Formula	Symmetry	Case	Theory	Remark	Result
aqueous-phase scission of the hafnium–oxygen bond in Hf(OH)2F-OHf(OH)3 (a molecular model for HfO2) by H3PO4	-	plus 3 explicit H2O, etchant conc. 1 M, route beginning with attachment of the incoming group to the metal	ωB97M-V/C-PCM//B3LYP-D4	this method missed its lab check; the metal has fewer neighbors than in many solids, so may react far more easily than its film; the metal may hold too few waters; ωB97M-V's barriers on metals are below measured ones; forms with a further bridge, which can be much lower, were left out	maximum Gibbs energy rise from the reactants or any minimum to a later transition state at 25 °C 89.0 kJ mol⁻¹; decadic logarithm of the Eyring–Polanyi rate per bond in s⁻¹ at 25 °C with etchant at 1 mol dm⁻³ -2.8
bromine-modified amorphous HfO2 in which 1.7 out of 6.7 OH per nm² have been substituted by Br	-	reaction OH(surface) + 1/2 Br2(g) → Br(surface) + 1/2 O2(g) + 1/2 H2(g), 1.20 nm² surface cell	rev-vdW-DF2//r2SCAN+rVV10	not checked against measurements; a rebuilt layer, which a real surface needn't reach; one patch of a glass that a learned potential made	average reaction energy from zero to this coverage 1.44 eV
the gas-phase dissociative ionization e⁻ + InMe(SiMe3) → InMe⁺ + SiMe3 + 2 e⁻	-	-	B2GP-PLYP-D3(BJ)//ωB97X-D3(BJ)	not checked against measurements	thermodynamic threshold energy at 0 K 8.40 eV
gas-phase reaction SnCl3(NHMe) → SnCl3 + NHMe	-	-	a collision-limit estimate on ωB97M(2)//PBE0-D3(BJ)	not checked against measurements	upper limit of log10 k∞ (k∞ in s⁻¹) at 200 °C -12.0; upper limit of log10 k∞ (k∞ in s⁻¹) at 300 °C -6.6; upper limit of log10 k∞ (k∞ in s⁻¹) at 400 °C -2.9
Rh	Fm-3m	He trapped at a vacancy, He next to 12 Rh, including the vacancy's formation, He taken from He gas	RPBE on rescaled r2SCAN geometries	not checked against measurements	solution energy without ZPE correction 3.36 eV; solution energy with zero-point vibrational energy (ZPVE) evaluated at the r2SCAN level 3.44 eV
Si	Fd-3m, cubic	sheared along [11-2] on the (111) plane with hydrostatic pressure held at 4 GPa, remaining stresses relaxed, stress and strain referenced to the hydrostatically compressed crystal	r2SCAN meta-GGA	-	relative change in shear-plane spacing at 42% shear strain -2.2 %
isolated Be⁰–Sn⁰ atom pair	-	lowest-energy state found, with respect to the isolated atoms	scalar-relativistic r2SCAN	not checked against measurements	interaction energy ΔE_int at 1.5 Å 6.005 eV; interaction energy ΔE_int at 1.6 Å 3.539 eV; interaction energy ΔE_int at 1.8 Å 0.508 eV; interaction energy ΔE_int at 2 Å -0.904 eV; interaction energy ΔE_int at 2.2 Å -1.425 eV
barium nitride (Ba2N)	R-3m, rhombohedral	relaxed using the r2SCAN functional	DFT (PBEsol)	without dispersion, so weakly bound layers or chains may lie too far apart	ballistic-limit conductance per cross-sectional area, current crossing the (0001) plane 0.101 ×10¹⁵ S/m²; ballistic-limit conductance per cross-sectional area, current crossing the (10-10) plane 0.265 ×10¹⁵ S/m²; ballistic-limit conductance per cross-sectional area, current crossing the (11-20) plane 0.276 ×10¹⁵ S/m²; ballistic-limit conductance per cross-sectional area, current crossing the (10-11) plane 0.263 ×10¹⁵ S/m²
a shorted capacitor of wurtzite AlN (0001) between Ti-ended TiN(111) electrodes	-	10 cation planes thick, rock-salt TiN strained to fit the film, abrupt single-domain model	PBEsol with a finer k-mesh on r2SCAN+rVV10 geometries	the same calculation in r2SCAN+rVV10 missed its lab check; sensitive to spin; includes any change in the interface's bonding	ΔφBn on switching P from pointing toward the electrode to pointing away from it -0.32 eV
InGaZnO4 (amorphous, low density, 5.24 g/cm³)	-	Zn atom (neighbours O at 1.90, 1.93 and 2.13 Å; nearest metal Ga at 2.75 Å; 1.7 Å from the defect) at an O vacancy (charge +1; the missing O was bonded to 1 In and 2 Zn; nearest metals Zn at 1.7 Å, In at 2.2 Å, Zn at 2.3 Å, Zn at 3.7 Å and In at 4.0 Å)	LAK on r2SCAN geometries	a learned potential made the glass; this form is never the stable one in HSE06	spin-up minus spin-down s-electron count in the atomic PAW sphere 0.035 electrons; p contribution to the atom's net spin in its projector augmented-wave (PAW) sphere 0.041 electrons; on-site d spin population (PAW sphere) 0.006 electrons
bixbyite In2O3	-	defect pair of substitutional zinc on the indium site and an interstitial hydrogen atom, charge +1, spin 1/2, on the In site with 6 O at a mean 2.19 Å, about C1 symmetry, nucleus: In with 6 O at 2.13 to 2.29 Å, 4.79 Å from the atom with the most spin	PBEsol on HSE06 geometries	the sign means little, as η is near 1	¹¹⁵In nuclear quadrupole coupling constant -94.1 MHz
Pca2₁ HfO2 with 18.8% Ti on the cation sites	-	no applied stress, random alloy modelled by one Hf26Ti6O64 SQS, single-domain, axis convention: 1 the longest axis, 3 parallel to P on the fluorite-referenced branch	DFT (PBEsol)	not checked against measurements; functionals disagree widely	piezoelectric tensor element e33 -1.86 C/m2
2-atom Ru cluster on θ-TaN(0001) terminated by one monolayer of NH in the next N positions	-	-	DFT (PBEsol)	an idealized termination; the same calculation in r2SCAN+rVV10 missed its lab check; reactions weren't searched for, so a lower one may exist	energy of the surface-bond-breaking configuration relative to the lowest-energy intact configuration -1.44 eV
adsorbate-free (111) surface of CoSi2 with Si/Co/Si as its top three atomic layers	-	C atom (in C2H5; bonded to 2 H and C, and to Si of the surface; one of 2 alike) of reacted AlEt3 (split into C2H5Al (on Co and Si) and 2 × C2H5 (on Si)), adsorbed at an areal density of 0.91/nm²	r2SCAN ΔSCF on r2SCAN+rVV10 geometries	not checked against measurements; other products may be lower	core-level C 1s binding-energy shift (relative to C bonded to 2 H, C and Al in gaseous AlEt3, after adding the adsorbate-free surface's work function) -0.70 eV; initial-state part of the C 1s shift (relative to C bonded to 2 H, C and Al in gaseous AlEt3, after adding the adsorbate-free surface's work function) 1.75 eV; final-state (screening) part of the C 1s shift (relative to C bonded to 2 H, C and Al in gaseous AlEt3, after adding the adsorbate-free surface's work function) -2.45 eV
CuAl	C2/m	W on Cu's site, the 2a Cu site, cell with β = 125°	RPBE + defect scattering theory	not checked against measurements	Δρ0,avg/c in the dilute limit 32.1 μΩ cm per at.%
pristine RuAl(110)	-	surface Ru atom (bonded to H, 6 Al and 4 Ru; 0.1 Å above the adsorbate-free surface's top heavy atom) beside reacted MeSH (split into CH3S (on Ru) and H (on Ru)), adsorbed at an areal density of 1.00/nm²	r2SCAN+rVV10	other products may be lower	Ru-H bond distance 1.84 Å; distance from Ru to its nearest bonded Al neighbour 2.57 Å; maximum bond distance r_max(Ru–Al) 2.62 Å; lower end of the Ru–Ru bond-length range 2.97 Å; longest Ru–Ru bond 3.04 Å
Mn at the Σ3 (111)[1-10] symmetric tilt grain boundary (coherent twin) in fcc Cu	-	substituting for Cu, 6.02 solute atoms per nm²	LDA + Landauer transport	the same calculation in r2SCAN missed its lab check on pure metals' clean boundaries; the solute hardly binds there; the solute's site lies off the boundary plane; what a magnetic solute adds depends strongly on the functional; may not be converged	increase in resistance-area product over the clean boundary 0.3 fΩ m²; areal resistance 0.325 fΩ m²; mean probability of electron backscattering at the interface 26.7 %; Landauer G/A 0.8191 ×10¹⁵ S/m²
β-Si3N4	P63/m, hexagonal	defect pair of substitutional carbon on the silicon site and substitutional carbon on the silicon site, charge +1, spin 1/2, about Cs symmetry, nucleus: N with 1 C at 1.53 Å and 2 Si at 1.76 to 1.77 Å, 2.41 Å from the atom with the most spin, mean of 2 alike	r2SCAN on HSE06 geometries	in a test radical the isotropic part was over 25% off the all-electron value	isotropic ¹⁴N hfcc 10.7 MHz; dipolar hyperfine coupling T of ¹⁴N (A∥ = A_iso + 2T) 2.41 MHz
dissociative ionization of gaseous OsH4 into OsH3 + H⁺ + 2 e⁻ by electron impact	-	-	r2SCAN-D4//ωB97X-D3(BJ)	not checked against measurements	thermodynamic threshold energy at 0 K 16.62 eV
the gas-phase dissociation SiCl2(SMe2)⁺ → SiCl2 + Me2S⁺	-	-	ωB97M-V//ωB97X-D3(BJ)	not checked against measurements	dissociation energy at 0 K 1.59 eV
gallium arsenide (GaAs)	-	substitutional chlorine on the arsenic site, charge 0, atom: As with 4 Ga at 2.46 to 2.79 Å, 3.8 Å from the defect	r2SCAN ΔSCF	such values missed their lab check; one k-point can split like atoms by about 0.3 eV	As 3d core-level shift (CLS) referenced to the ideal bulk crystal -0.15 eV; initial-state As 3d binding-energy shift with respect to the pristine crystal -0.05 eV; ΔEB(As 3d) due to final-state effects (vs. the pristine host) -0.10 eV
bare W(110) versus amorphous Si3N4 with 4.3 NH2 and 4.3 NH per nm²	-	initial uptake of tetrakis(tert-butoxo)hafnium after the inhibitor 3-hexyne (100 Pa; a full layer wherever it stays), at 10 Pa precursor	transition-state theory on optB88-vdW//r2SCAN+rVV10 (no better than guessing on published processes)	r2SCAN+rVV10 missed its lab check on sticking probabilities; first steps on ideal surfaces, not a film's selectivity; one patch of a glass that a learned potential made; the slab has a lower form; this approach missed its lab check on selectivity; uptake on W(110) is rough	orders of magnitude by which uptake on W(110) is faster than on Si3N4 at 150 °C -30.4; orders of magnitude by which uptake on W(110) is faster than on Si3N4 at 250 °C -26.4; orders of magnitude by which uptake on W(110) is faster than on Si3N4 at 350 °C -22.5
non-crystalline Ga-Zn oxide of metal composition Ga:Zn = 1:1	-	Ga atom (bonded to 5 O; 3.48 Å from the defect) at an O vacancy holding one H (charge +1; as H on metal; the missing O was bonded to 3 Ga; nearest metals Ga at 1.7 Å, Ga at 2.0 Å, Ga at 2.7 Å, Zn at 3.2 Å and Zn at 3.2 Å)	LAK on r2SCAN geometries	such values missed their lab check; a learned potential made the glass	⁷¹Ga quadrupole coupling C_Q (eQV_zz/h) 22.3 MHz
the gas-phase reaction MoOF4 + SiH3OH → Mo(OSiH3)(OH)F4	-	second reactant: a molecular model of a lone silanol, in its smallest model; surface modeled: silica	PBE0-D3(BJ)//ωB97X-D3(BJ)	not checked against measurements	H(products) − H(reactants) at 298 K 12.9 kJ mol⁻¹
gaseous GeMe2F2	-	name: difluorodimethylgermane	ωB97M-V//ωB97X-D3(BJ)	not checked against measurements	IP_vert 11.30 eV; adiabatic IE 10.53 eV
the third intermediate in the aqueous cleavage of the Si-Si bond of SiH2-SiH2 in the ring SiH2(SiH2)4 (a cluster model of amorphous silicon) by F⁻	-	3 further explicit waters, etchant at 1 mol/L, associative path; at this point: with the bond broken and a new group on the center	ωB97M-V/SMD//B3LYP-D4	-	intrinsic atomic orbital (IAO) charge on the Si center 0.90 e; leaving Si atom charge (IAO) -0.35 e
otherwise bare Si(001)-2×1 with a single-atomic-layer Ge termination	-	reaction GeH2* → GeH* + H* (decomposition of an adsorbed fragment; the group's H moves to a surface Ge atom that is bonded to its site) bridging neighbouring atoms of two dimers in one row (Ge and Ge), 2.36 nm² surface cell	r2SCAN+rVV10	the reference surface relaxed to a lower form	transition-state interatomic distance of the H–Ge bond made in the reaction 1.76 Å; d(Ge–H) at the TS (bond cleaved) 1.92 Å; lower bound on the TS imaginary frequency 668 cm⁻¹
cleavage of the Si–C bond in Si(OH)F2-CH2SiH3 (model cluster for SiC or SiCO) by aqueous F⁻	-	3 additional explicit water molecules, 1 M etchant, associative mechanism	ωB97M-V/SMD//B3LYP-D4	this method missed its lab check	maximum Gibbs energy rise from the reactants or any minimum to a later transition state at 25 °C 137.8 kJ mol⁻¹; decadic logarithm of the Eyring–Polanyi rate per bond in s⁻¹ at 25 °C with etchant at 1 mol dm⁻³ -11.4; Eyring log(k2/M⁻¹ s⁻¹) per bond at 25 °C and infinite dilution -11.4
hydroxylated α-cristobalite SiO2(101) (single silanols, 4.9 OH/nm²)	-	surface O atom (bonded to H and Si, and to Ti of the adsorbate; donating an H bond to O; level with the adsorbate-free surface's top heavy atom) beside intact adsorbed TiBr4, adsorbed at an areal density of 0.61/nm²	HSE06 ΔSCF on r2SCAN+rVV10 geometries	its lab check passed, but had no case like this	O 1s binding energy (referenced to the vacuum level of the adsorbate-free surface, calibrated to one measured line) 538.94 eV; EB(O 1s) − EB(substrate O 1s) 0.99 eV
the gas-phase dissociation SnMe3(NH2) → SnMe3 + NH2	-	-	ωB97M-V//ωB97X-D3(BJ)	not checked against measurements	dissociation energy at 0 K 3.31 eV
cyclo[CH2CH2CHCHCH]* on Co(0001)	-	-	rev-vdW-DF2	-	closest C(ads)–Co(surf) contact 2.01 Å; r_max(C–C), adsorbate-internal bonds 1.54 Å
slab model of the orthorhombic Pca21 Hf0.5Zr0.5O2 (001) surface (free-standing, 3 cation layers)	-	polar c axis, layer-by-layer Hf/Zr ordering, coverage of 2 H2O on each face with 1 H⁺ relocated from the positive to the negative face, both per 26 Å²	one-shot HSE06 on r2SCAN+rVV10 orbitals and geometries	not checked against measurements; sensitive to the arrangement of H	Δ(E_vac − E_VBM) relative to the bare film (bulk VBM, mean of the two faces) -1.59 eV